| compound | space group | theory | calculated band gap [eV] | experiment |
|---|---|---|---|---|
| Be8Si8BiSb15 | C2, monoclinic | HSEsol | 0.83 | - |
| fergusonite yttrium niobate | - | HSE06 | 5.21 | optical gap 4.3 eV (luminescence excitation spectrum) |